Simulation summary

According to r2SCAN+D3(BJ), C5H3I2N in Fmm2, #42 (uniaxially strained by -0.75% along [100]) has a mean electron effective mass of 0.87 electron masses.
According to r²SCAN, Zr4Pt4SnGeSi2 in Pm (+2.4% uniaxial strain along [001], other dimensions held) (remark: doubtful) has a mean electron effective mass of 1.09 electron masses.
According to rev-vdW-DF2, tetragonal CHN in I4mm, #107 (at p = 2 GPa) has a mean electron effective mass of 1.39 electron masses.
According to MS2, TiPd2O6 in P-31m has a mean electron effective mass of 0.67 electron masses.
At the r²SCAN level, Pb2SnTiO6 in P4/mmm, #123 (remark: doubtful) shows a mean electron effective mass of 0.77 electron masses.
According to PBEsol, Cd3Mg3SSe5 in P3m1 has a mean electron effective mass of 0.13 electron masses.
According to mTASK, Cs2InH4F in P4/mmm, #123 has a mean electron effective mass of 0.56 electron masses.
At the LDA level, vacancy-ordered double perovskite K2SnBr6 in Fm-3m, #225 shows a mean electron effective mass of 0.28 electron masses.
According to HSE06, Sr4Bi2Se in I4/mmm, #139 has a mean electron effective mass of 0.07 electron masses.
According to LDA, Ca2CdO3 in P-3m1, #164 (lattice parameters set to Ca2MgO3 values) has a mean electron effective mass of 0.42 electron masses.
According to r²SCAN, K2TlPO4 in Imm2, #44 (-0.75% (001) biaxial strain) (remark: doubtful) has a mean electron effective mass of 1.11 electron masses.
At the r²SCAN level, Ba6HfTi3O14 in Amm2, #38 (lattice parameters set to Ba6HfZr3O14 values) shows a mean electron effective mass of 0.81 electron masses.